First-principles data

Ni-Cu-Al compound Ni3CuAl6 (space group P3m1) by r²SCAN => formation energy -0.6 eV per atom